DFT results

## Hf₂ZrGa₄ [I4/mmm]
r2SCAN results
R at λ = 450 nm: 51 %
R at λ = 550 nm: 47 %
R at λ = 633 nm: 50 %
R at λ = 650 nm: 50 %

## PdSbF6 [Fm-3m]
r2SCAN results
R at λ = 450 nm: 5 %
R at λ = 550 nm: 2 %
R at λ = 633 nm: 2 %
R at λ = 650 nm: 3 %

## Y₆Pd₂In [Immm]
r2SCAN results
R at λ = 450 nm: 48 %
R at λ = 550 nm: 54 %
R at λ = 633 nm: 56 %
R at λ = 650 nm: 56 %

## PdPtAg4 [Pmmm]
r2SCAN results
R at λ = 450 nm: 51 %
R at λ = 550 nm: 60 %
R at λ = 633 nm: 61 %
R at λ = 650 nm: 61 %

## Hf₃ZrAu₂ [P4mm]
r2SCAN results
R at λ = 450 nm: 52 %
R at λ = 550 nm: 53 %
R at λ = 633 nm: 53 %
R at λ = 650 nm: 53 %

## SrAgZnGa₂ [I-4m2]
r2SCAN results
R at λ = 450 nm: 52 %
R at λ = 550 nm: 55 %
R at λ = 633 nm: 58 %
R at λ = 650 nm: 56 %

## Sc₅Ru₄Pt [P4/mmm]
r2SCAN results
R at λ = 450 nm: 39 %
R at λ = 550 nm: 43 %
R at λ = 633 nm: 42 %
R at λ = 650 nm: 42 %

## La₂NiAs [Cmcm]
r2SCAN+rVV10 results
R at λ = 450 nm: 38 %
R at λ = 550 nm: 41 %
R at λ = 633 nm: 41 %
R at λ = 650 nm: 40 %

## Ca₄Ag₃In [R-3m]
r2SCAN results
R at λ = 450 nm: 42 %
R at λ = 550 nm: 39 %
R at λ = 633 nm: 68 %
R at λ = 650 nm: 71 %

## BiInS₂ [P2₁/m]
r2SCAN+rVV10 results
R at λ = 450 nm: 38 %
R at λ = 550 nm: 37 %
R at λ = 633 nm: 35 %
R at λ = 650 nm: 34 %

## ZrTi₂N₄ [Cmcm]
r2SCAN results
R at λ = 450 nm: 43 %
R at λ = 550 nm: 37 %
R at λ = 633 nm: 33 %
R at λ = 650 nm: 33 %

## Ba₅MgZn₄ [P4/mmm]
r2SCAN results
R at λ = 450 nm: 60 %
R at λ = 550 nm: 60 %
R at λ = 633 nm: 52 %
R at λ = 650 nm: 51 %